Simulation summary

According to DFT (r2SCAN), tetragonal CLu5Se4 in #87 has a cell volume per atom of 20.8 Å^3/atom.
At the DFT-PBEsol level, tetragonal Ag2CdSnTe4 in #121 (+2% uniaxial strain along [001]) shows a reflectance at 589 nm of 31.00 %, a refractive index n (λ = 589 nm) of 3.262, an optical constant k at λ = 589 nm of 0.864, a refractive index n (λ = 193 nm) of 1.208 and an optical constant k at λ = 193 nm of 2.001.